Computed values

At the rev-vdW-DF2 level, cyclo[CH(CH2CH3)CH2CH2CH2CH2] adsorbed on Si-terminated CoSi2(111) shows a change in zero-point vibrational energy (ZPVE) upon adsorption of 0 eV, a net adsorbate charge (Bader partitioning of the electron density) of -0.06 e, a work function shift on adsorption at 1 adsorbate per 1.12 nm² of -0.14 eV and a highest harmonic vibrational frequency of the adsorbate of 3003 cm^-1. According to rev-vdW-DF2, O2 on the Ru/Si-terminated CsCl-type RuSi(110) surface has a change in zero-point vibrational energy (ZPVE) upon adsorption of 0.03 eV, a net adsorbate charge (Bader partitioning of the electron density) of -1.30 e, a work function shift on adsorption at 1 adsorbate per 0.97 nm² of 0.32 eV and a highest harmonic vibrational frequency of the adsorbate of 564 cm^-1. At the rev-vdW-DF2 level, cyclo[C(CH2CH3)CH2CH2CH2CH2CH]* on Ru(10-11) shows a change in zero-point vibrational energy (ZPVE) upon adsorption of -0.1 eV, a net adsorbate charge (Bader partitioning of the electron density) of -0.23 e, a work function shift on adsorption at 1 adsorbate per 0.93 nm² of -1.31 eV and a highest harmonic vibrational frequency of the adsorbate of 3011 cm^-1. At the rev-vdW-DF2 level, H2 adsorbed on Ni(111) shows a change in zero-point vibrational energy (ZPVE) upon adsorption of 0.09 eV, a net adsorbate charge (Bader partitioning of the electron density) of -0.02 e, a work function shift on adsorption at 1 adsorbate per 0.85 nm² of -0.26 eV and a highest harmonic vibrational frequency of the adsorbate of 2626 cm^-1. At the rev-vdW-DF2 level, ZnF2/W(110) (remark: an adsorbate has partly split; some starts fell apart, so it may be short-lived) shows a change in zero-point vibrational energy (ZPVE) upon adsorption of -0.01 eV, a net adsorbate charge (Bader partitioning of the electron density) of -1.02 e, a work function shift on adsorption at 1 adsorbate per 1.14 nm² of -0.14 eV and a highest harmonic vibrational frequency of the adsorbate of 427 cm^-1. At the rev-vdW-DF2 level, Al(CH3)3 adsorbed on Al/Ir-terminated IrAl(110) (remark: a bond is so stretched that an adsorbate may be little more than its pieces; some starts fell apart, so it may be short-lived) shows a change in zero-point vibrational energy (ZPVE) upon adsorption of 0.05 eV, a net adsorbate charge (Bader partitioning of the electron density) of 0.43 e, a work function shift on adsorption at 1 adsorbate per 1.02 nm² of -0.19 eV and a highest harmonic vibrational frequency of the adsorbate of 3008 cm^-1. At the rev-vdW-DF2 level, Rh(CH2CHCH2)(CO)2/Rh(111) shows a change in zero-point vibrational energy (ZPVE) upon adsorption of 0 eV, a net adsorbate charge (Bader partitioning of the electron density) of -0.11 e, a work function shift on adsorption at 1 adsorbate per 1.01 nm² of -0.55 eV and a highest harmonic vibrational frequency of the adsorbate of 3114 cm^-1. At the rev-vdW-DF2 level, CH3OH adsorbed on Si-terminated C49-TiSi2(021) (axes a < c < b) shows a change in zero-point vibrational energy (ZPVE) upon adsorption of 0.04 eV, a net adsorbate charge (Bader partitioning of the electron density) of -0.04 e, a work function shift on adsorption at 1 adsorbate per 1.36 nm² of -0.66 eV and a highest harmonic vibrational frequency of the adsorbate of 3312 cm^-1. At the rev-vdW-DF2 level, MoOCl4/Mo(110) (remark: some starts fell apart, so it may be short-lived) shows a change in zero-point vibrational energy (ZPVE) upon adsorption of -0.01 eV, a net adsorbate charge (Bader partitioning of the electron density) of -2.28 e, a work function shift on adsorption at 1 adsorbate per 1.12 nm² of 0.58 eV and a highest harmonic vibrational frequency of the adsorbate of 443 cm^-1. At the rev-vdW-DF2 level, SiCl3CH2CHCH2* on Si-terminated NiSi2(111) shows a change in zero-point vibrational energy (ZPVE) upon adsorption of 0.03 eV, a net adsorbate charge (Bader partitioning of the electron density) of -1.17 e, a work function shift on adsorption at 1 adsorbate per 1.15 nm² of -0.03 eV and a highest harmonic vibrational frequency of the adsorbate of 2961 cm^-1. According to rev-vdW-DF2, BH2N(C(CH3)(NCH3))(CH3) adsorbed on Cu(111) has a change in zero-point vibrational energy (ZPVE) upon adsorption of 0.01 eV, a net adsorbate charge (Bader partitioning of the electron density) of -0.29 e, a work function shift on adsorption at 1 adsorbate per 0.9 nm² of -1.55 eV and a highest harmonic vibrational frequency of the adsorbate of 3085 cm^-1. At the rev-vdW-DF2 level, AlH2(acetylacetonate) adsorbed on Al/Sc-terminated Al3Sc(111) (acac: acetylacetonate) shows a change in zero-point vibrational energy (ZPVE) upon adsorption of -0.03 eV, a net adsorbate charge (Bader partitioning of the electron density) of -1.69 e, a work function shift on adsorption at 1 adsorbate per 1.16 nm² of -0.56 eV and a highest harmonic vibrational frequency of the adsorbate of 3070 cm^-1.